Simulation summary

| formula | space group | functional | magnetic moment [μB/atom] |
|---|---|---|---|
| Mo₄Ge₃Si | R3, no. 146 | r²SCAN | 0.00 |
| YHfONTe | P-3m1, no. 164 | r²SCAN | 0.00 |
| Na5Ca3SbN | P4mm | r²SCAN | 0.00 |
| LiBaYMgCd₂Sb₄ | P2₁/m, no. 11 | r²SCAN | 0.00 |
| ZnIn3N4 | P-43m | r²SCAN+rVV10 | 0.00 |
| Ba₅P₄ | Cmce, no. 64 | r²SCAN+rVV10 | 0.00 |
| TiTaW₂ | Fm-3m, no. 225 | r²SCAN | 0.00 |
| CsNa2Ge2Cl7 | Fmm2 | r²SCAN | 0.00 |